First-principles data

TiNBr in P4/nmm by r2SCAN meta-GGA -> electronic permittivity by r2SCAN 6.34
aluminum fluoride oxide (AlOF) in Cmcm by r2SCAN meta-GGA -> electronic permittivity by r2SCAN 2.43
BeAl2Se4 in Pnma by r2SCAN meta-GGA -> electronic permittivity by r2SCAN 7.11
LiCuS in F-43m by r2SCAN meta-GGA -> electronic permittivity by r2SCAN 6.46
InGeSiP in Pmn21 by r2SCAN meta-GGA -> electronic permittivity by r2SCAN 11.62
Sr2Sn2V4WMoO22 in P1 by r2SCAN meta-GGA -> electronic permittivity by r2SCAN 3.82
ZnAlON in Pna21 by r2SCAN meta-GGA -> electronic permittivity by r2SCAN 4.18
Bi2Ti2O7 in P212121 by r2SCAN meta-GGA -> electronic permittivity by r2SCAN 6.58
Mg2Mo3O8 in R3m by r2SCAN meta-GGA -> electronic permittivity by r2SCAN 5.31
lithium metavanadate (LiVO3) in R3c by r2SCAN meta-GGA -> electronic permittivity by r2SCAN 5.46
Mg3GeSb4(BF4)4F18 in P1 by r2SCAN meta-GGA -> electronic permittivity by r2SCAN 2.23
GeSi3 in Pna21 by r2SCAN meta-GGA -> electronic permittivity by r2SCAN 12.21
wurtzite ZnS in P63mc by r2SCAN meta-GGA -> electronic permittivity by r2SCAN 5.39; vs experiment: ZnS (zincblende, F-43m): electronic permittivity 5.35
MgBe3Te4 in I-42m by r2SCAN meta-GGA -> electronic permittivity by r2SCAN 6.40
Be7SiN6 in C222 by r2SCAN meta-GGA -> electronic permittivity by r2SCAN 4.37
barium hexafluorohafnate (BaHfF6) in R-3 by r2SCAN meta-GGA -> electronic permittivity by r2SCAN 2.38
RuOsSi4 in Cmce by r2SCAN meta-GGA -> electronic permittivity by r2SCAN 16.54
ThRu4Sb12 in Im-3 by r2SCAN meta-GGA -> electronic permittivity by r2SCAN 26.37
Cu2CdGeSe2S2 in C2 by r2SCAN meta-GGA -> electronic permittivity by r2SCAN 9.71
KTlGa2Te3 in P2/m by r2SCAN meta-GGA -> electronic permittivity by r2SCAN 8.53
Mg5ZnSn6Sb12 in I-4 by r2SCAN meta-GGA -> electronic permittivity by r2SCAN 12.96
Rb8AuIn11 in P63/m by r2SCAN meta-GGA -> electronic permittivity by r2SCAN 9.78
KGaTe2 in I4/mcm by r2SCAN meta-GGA -> electronic permittivity by r2SCAN 6.87
β-AgI in P63mc by r2SCAN meta-GGA -> electronic permittivity by r2SCAN 4.59; vs experiment: electronic permittivity 4.2 (β (wurtzite))